Computed values

At the r2SCAN level, RuSe2 in Pa-3 shows a mean Bader basin volume (Ru) of 15.4 Å³ and a mean Bader basin volume (Se) of 18.9 Å³. According to r2SCAN+U, K2Co3AcF12 in R-3 has a mean Bader basin volume (K) of 22.1 Å³, a mean Bader basin volume (Co) of 8.4 Å³, a mean Bader basin volume (Ac) of 19.5 Å³ and a mean Bader basin volume (F) of 15.0 Å³.